Calculated properties

* rhombohedral Bi(01-12) on rutile CoF2(100): r2SCAN+rVV10 minimum interfacial distance 2.99 Å, interface dipole (ID) -0.69 eV
* C15 YNi2(111) on orthorhombic Ag2SeO4(001): r2SCAN+rVV10 minimum interfacial distance 1.92 Å, interface dipole (ID) -1.57 eV
* interface between Sc2O3 and GaAs: dielectric-dependent PBE0 (remark: a learned potential made the glass; this method failed its lab check) calculated energy gap of the insulator 5.777 eV
* Ta(110)/SrO(001) interface: r2SCAN+rVV10 (remark: this method failed a lab check: a work of adhesion's change between two substrates) interfacial work of separation 1.20 J/m2, effective work of adhesion min(W_sep, 2γ_metal) 1.20 J/m2, Young's contact angle 125 degrees